First-principles data

orthorhombic AuAg5In2 intermetallic (Pbam), neutral Au vacancy (V_Au), 32-atom supercell, referenced to the pure elements / mBEEF (remark: doubtful: it includes the strain energy of another functional's geometry) / defect formation energy: 0.74 eV
rock-salt SnSe (Fm-3m), Co substituting for Sn, 1 in 16 / DFT (LDA) (remark: doubtful) / net μ_spin per cell: 0.003 μ_B / largest local magnetic moment (spin contribution): 0.003 μ_B
tetragonal Ca2MgRh2 intermetallic (P4/mbm) / SevenNet-0 (machine-learned potential) (remark: without LO-TO splitting) / ω_max(Γ): 243 cm-1
trigonal HgBiAs (mercury bismuth arsenide) (P3m1), (11-20)-oriented surface, film thickness 6.1 Å / DFT-r2SCAN / conduction band minimum below the vacuum level: 3.85 eV
Mg3La4Ag (P4/mmm), neutral La-on-Mg antisite (14-fold site), 32-atom cell / DFT-PBEsol / electronic DOS in a window of about ±0.4 eV centered on the Fermi energy: 1.065 states/eV per atom
rhombohedral Ca6MoWO12 (calcium molybdenum tungsten oxide) (R-3) / DFT-PBEsol (remark: doubtful) / electron effective mass m*: 4.33 m_e
orthorhombic CaLa2Ni2 intermetallic (Cmmm), (100)-oriented surface, film thickness 6.2 Å / HISS / work function φ: 2.77 eV
rhombohedral ZnMoF6 (zinc molybdenum fluoride) (R-3), (11-20)-oriented surface, film thickness 10.4 Å / DFT-r2SCAN / largest local magnetic moment (spin contribution): 1.272 μ_B
Ni4Cu (C2/m) / BLYP / electronic DOS in a window of about ±0.4 eV centered on the Fermi energy: 1.400 states/eV per atom / spin polarization around the Fermi energy: -52.86 % / largest local magnetic moment (spin contribution): 0.559 μ_B
CoNi5 (P4/mmm), (110) surface, 6.9 Å film / DFT-r2SCAN / net magnetic moment μ: 0.95 μB/atom
orthorhombic Ba5Ca intermetallic (Amm2), neutral Ca on the Ba site (Ca_Ba) (site 1 of 5), 36 atoms per supercell / HSE12 / electronic DOS in a window of about ±0.4 eV centered on the Fermi energy: 1.219 states/eV per atom
hexagonal TiFeSi (titanium iron silicide) (P-62m) / DFT-r2SCAN / electronic DOS in a window of about ±0.4 eV centered on the Fermi energy: 0.664 states/eV per atom / spin polarization around the Fermi energy: -2.85 % / largest local magnetic moment (spin contribution): 1.579 μ_B